compound & symmetry & case & method & remark & result \\
\hline
ordered Ba$_{0.25}$Sr$_{0.75}$AgBi & C2/m & start: HSE06 & G0W0 from HSE06 with spin-orbit coupling & - & G0W0 class margin 0.55 eV; signed inversion gap at the G0W0 level (negative when bands are inverted) -0.66 eV; lasting inversion energy from one-shot GW -0.55 eV \\
LiB2C5N & Imm2 & - & r2SCAN & - & formation enthalpy -0.39 eV per atom \\
CuIrO$_3$ & P2$_1$ & - & r2SCAN & - & formation enthalpy -0.84 eV per atom \\
LiLa$_2$YHfTiO$_9$ & P$\bar{1}$ & (001) surface & r2SCAN & - & surface formation energy 1.25 J/m² \\
full-Heusler ScPd$_2$Pb & - & (211) surface & r2SCAN & - & surface formation energy 1.20 J/m² \\
LuScVFe$_3$ & P2$_1$3 & (210) surface & r2SCAN & - & work function Φ 3.31 eV \\
Cs$_4$WS$_5$ & P2$_1$ & start: HSE06 & GW (G0W0 from HSE06) & - & calculated band-gap energy 2.50 eV \\
FeAlSb & P4mm & - & r2SCAN+rVV10 & - & maximum local magnetic moment 2.31 μB; J$_s$ 0.00 T; magnitude of the spin polarisation P at the Fermi energy 0.00 %; energy advantage of parallel spin alignment over the best alternative arrangement -45 meV per magnetic atom \\
Ba$_2$Sn & Pnma & - & HSE06 & - & calculated band-gap energy 0.36 eV \\
Au$_3$IrOF$_4$ & P$\bar{1}$ & - & r2SCAN & the magnetic order is undecided & maximum local magnetic moment 0.69 μB; J$_s$ 0.04 T; magnitude of the spin polarisation P at the Fermi energy 38 % \\
AuGaTiS$_4$ & P2$_1$/c & - & r2SCAN+rVV10 & - & magnetic moment per atom 0.00 μ_B/atom \\
CaFeScO$_4$ & Pnma & - & r2SCAN+U & - & maximum local magnetic moment 3.98 μB; J$_s$ 0.00 T; energy advantage of parallel spin alignment over the best alternative arrangement -1 meV per magnetic atom \\
MnFe$_6$Al$_3$ & P2$_1$/m & - & r2SCAN & - & density ρ 6.24 g/cm^3; decomposition energy (negative if stable) 69 meV atom⁻¹; cohesive energy E$_c$ 4.35 eV per atom; Fermi-level density of states 0.49 per eV per atom \\
HfZrSnO6 & P-1 & - & r2SCAN+rVV10 & - & formation enthalpy -3.18 eV per atom \\
LaTaON$_2$ & I2$_1$2$_1$2$_1$ & (130) surface & r2SCAN+rVV10 & - & VBM depth below vacuum 4.59 eV \\
FeCo3Ni3B3 & P63mc & - & r2SCAN & - & maximum local magnetic moment 2.10 μB; J$_s$ 0.79 T; magnitude of the spin polarisation P at the Fermi energy 12 %; energy advantage of parallel spin alignment over the best alternative arrangement 69 meV per magnetic atom \\